First-principles data

At the LDA level, the (001) surface of Sr2TcO4 (I4/mmm, No. 139) (12.8 Å film) shows an E_vac − EF of 2.33 eV.